crystal & symmetry & case & functional & remark & result \\
\hline
α-Li2O & - & - & DFT (r2SCAN) & - & binding energy E_b of the Frohlich hole polaron 385 meV; large-polaron binding energy for electrons 176 meV \\
VCsP2S7 & C2, No. 5 & T = 300 K & DFT (r2SCAN) & - & median group velocity v_g of the heat carriers in the most thermally resistive direction 0.99 km/s; τ_median of heat carriers along the axis of smallest κ 3.3 ps \\
CaSrF4 & R-3m, No. 166 & electron transport & HSE06 + SOC & - & S (600 K, doping 1e+18 cm⁻³) -503 μV K⁻¹; S (600 K, doping 1e+19 cm⁻³) -307 μV K⁻¹; S (600 K, doping 1e+20 cm⁻³) -130 μV K⁻¹ \\
Sr2Mg2As3 & C2/m & holes & HSE06 + SOC & - & S (600 K, doping 1e+18 cm⁻³) 572 μV K⁻¹; S (600 K, doping 1e+19 cm⁻³) 374 μV K⁻¹; S (600 K, doping 1e+20 cm⁻³) 183 μV K⁻¹; S (600 K, doping 1e+21 cm⁻³) 22 μV K⁻¹ \\
Gd2OSe2 & Pnma, No. 62 & - & DFT (r2SCAN) & - & Gd rms displacement from equilibrium along a, ⟨u_a²⟩^(1/2), at 298 K 0.088 Å; RMS atomic displacement (Gd, b axis, 298 K) 0.080 Å; root-mean-square displacement of gadolinium along the c axis at 298 K 0.082 Å; O rms displacement from equilibrium along a, ⟨u_a²⟩^(1/2), at 298 K 0.084 Å; RMS atomic displacement (O, b axis, 298 K) 0.083 Å; root-mean-square displacement of oxygen along the c axis at 298 K 0.082 Å \\
Al5AuS8 & F-43m, No. 216 & T = 600 K & DFT (r2SCAN) & - & upper cut-off frequency enclosing 50% of the integrated spectral thermal conductivity κ(ω) for 100 nm grains 133 1/cm; upper cut-off frequency enclosing 90% of the integrated spectral thermal conductivity κ(ω) for 100 nm grains 245 1/cm \\
Sr4N2S & Cmcm, No. 63 & - & r2SCAN + SOC & The undoped crystal's own electrons and holes change the coefficient by 10 μV/K or more up to 10¹⁹ per cm³ at 900 K, and the second set's often at heavier doping and lower temperature too. Those values, of which some even have their sign reversed, hang on the gap, and on giving electrons and holes the same relaxation time. r2SCAN usually makes a gap too narrow. HSE06 gives these bands a gap of 1.32 eV & σ/τ (undoped, 600 K) 0.0012 ×10¹⁸ per Ω m s; σ/τ (undoped, 900 K) 0.037 ×10¹⁸ per Ω m s \\
TaBe3 & R-3m & - & DFT (r2SCAN) & - & mean onsite force constant of the tantalum atoms 275 N/m; mean onsite force constant of the beryllium atoms 147 N/m \\
InAg2BS4 & I-4, No. 82 & - & DFT (r2SCAN) & - & main Raman peak position 289 1/cm; area percentage of the strongest Raman peak 44; scattering efficiency of the strongest Raman-active phonon 3200 ×10⁻⁹ per cm per sr; summed Raman efficiency ΣS_i (all peaks) 7100 ×10⁻⁹ per cm per sr; mean ε_∞ 6.83 \\
Sc2Se3 & R-3, No. 148 & - & r2SCAN + SOC & The undoped crystal's own electrons and holes change the coefficient by 10 μV/K or more up to 10¹⁸ per cm³ at 900 K, and the second set's often at heavier doping and lower temperature too. Those values hang on the gap, and on giving electrons and holes the same relaxation time. r2SCAN usually makes a gap too narrow. HSE06 gives these bands a gap of 1.68 eV & n_i(600 K) 2.1e+15 cm^-3; n_i(900 K) 1.7e+17 cm^-3 \\
Zr2TlC & P63/mmc & - & HSE06 + SOC & - & undoped electrical conductivity over relaxation time along the a axis at 300 K 470 ×10¹⁸ per Ω m s; undoped electrical conductivity over relaxation time along the a axis at 600 K 470 ×10¹⁸ per Ω m s; undoped electrical conductivity over relaxation time along the a axis at 900 K 460 ×10¹⁸ per Ω m s; intrinsic c-axis conductivity per unit relaxation time (σ_c/τ) at T = 300 K 65 ×10¹⁸ per Ω m s; intrinsic c-axis conductivity per unit relaxation time (σ_c/τ) at T = 600 K 64 ×10¹⁸ per Ω m s; intrinsic c-axis conductivity per unit relaxation time (σ_c/τ) at T = 900 K 64 ×10¹⁸ per Ω m s \\
GaSr3N3 & P6_3/m, No. 176 & p-type conduction & HSE06 + SOC & - & S (300 K, doping 1e+18 cm⁻³) 686 μV K⁻¹; S (300 K, doping 1e+19 cm⁻³) 488 μV K⁻¹; S (300 K, doping 1e+20 cm⁻³) 292 μV K⁻¹; S (300 K, doping 1e+21 cm⁻³) 116 μV K⁻¹ \\